First-principles data

## monoclinic Ba2Ag2HfS5 (C2/m, monoclinic)
r2SCAN results
calculated Eg^dir: 1.046 eV

## trigonal W2VSnSe8 (P3m1, trigonal), using the W2VSnS8 cell parameters
rev-vdW-DF2 results
density of states within about 0.4 eV of the Fermi energy: 0.463 states/eV per atom

## monoclinic Mg2Pd2TeSeO12 (C2, monoclinic)
PBEsol results
remark: without LO-TO splitting
top zone-centre optical mode: 677 cm-1

## orthorhombic C3H7NO2Se (P212121, orthorhombic), using the C3H7NO2S cell parameters
r²SCAN+D3(BJ)-ATM results
calculated Eg^dir: 4.686 eV